| Formula | Symmetry | System | Functional | Remark | Result |
|---|---|---|---|---|---|
| BeHg2Zn(001) | P2_1 | film thickness 6.3 Å | GGA-PBEsol | - | electronic DOS in a window of about ±0.2 eV centered on the Fermi energy 0.476 states/eV per atom |
| gamma′-Co3Nb(111) | - | film thickness 6.2 Å | GGA-PBEsol | - | electronic DOS in a window of about ±0.2 eV centered on the Fermi energy 1.770 states/eV per atom |
| CMoW(11-20) | P3m1 | film thickness 7.6 Å | GGA-PBEsol | - | electronic DOS in a window of about ±0.2 eV centered on the Fermi energy 0.724 states/eV per atom |
| alpha-SiZr | Pnma | - | LDA | - | electronic DOS in a window of about ±0.2 eV centered on the Fermi energy 0.262 states/eV per atom |
| NbWO4 | Cmmm | (100) surface, 10.5 Å film | GGA-PBEsol | - | electronic DOS in a window of about ±0.2 eV centered on the Fermi energy 0.453 states/eV per atom |
| HNi(001) | Fm-3m | film thickness 11.0 Å | LDA | doubtful | electronic DOS in a window of about ±0.2 eV centered on the Fermi energy 0.469 states/eV per atom |
| face-centered cubic Al(111) | - | film thickness 11.7 Å | GGA-PBE | - | electronic DOS in a window of about ±0.2 eV centered on the Fermi energy 0.474 states/eV per atom |
| AuIn(110) | P4/mmm | film thickness 13.4 Å | GGA-PBE | - | electronic DOS in a window of about ±0.2 eV centered on the Fermi energy 0.353 states/eV per atom |
| BaPd2SbBi | Pmm2 | (010) surface, 17.1 Å film | GGA-PBEsol | - | electronic DOS in a window of about ±0.2 eV centered on the Fermi energy 0.561 states/eV per atom |
| BaSn(001) | Cmcm | film thickness 4.7 Å | GGA-PBE | - | electronic DOS in a window of about ±0.2 eV centered on the Fermi energy 1.278 states/eV per atom |
| L10 CuNi(110) | - | film thickness 10.5 Å | GGA-PBEsol | doubtful | electronic DOS in a window of about ±0.2 eV centered on the Fermi energy 1.378 states/eV per atom |
| Ga8HfNa | C2/m | - | GGA-PBEsol | - | electronic DOS in a window of about ±0.2 eV centered on the Fermi energy 0.337 states/eV per atom |
| Co | - | (111) thin film, approximately 8 Å thick, with Pd on the outermost Co sites | RPBE | - | electronic DOS in a window of about ±0.2 eV centered on the Fermi energy 0.853 states/eV per atom; spin polarization near the Fermi level -54.17 %; largest on-site spin moment 1.746 μ_B |
| ClFe2P | P4mm | 2D sheet, 2L | rev-vdW-DF2 | doubtful | electronic DOS in a window of about ±0.2 eV centered on the Fermi energy 0.726 states/eV per atom |
| C11b Si2W(110) | - | film thickness 9.1 Å | PW91 | - | electronic DOS in a window of about ±0.2 eV centered on the Fermi energy 0.499 states/eV per atom |
| C3NbTa2(010) | Immm | film thickness 9.0 Å | r²SCAN | - | electronic DOS in a window of about ±0.2 eV centered on the Fermi energy 0.318 states/eV per atom |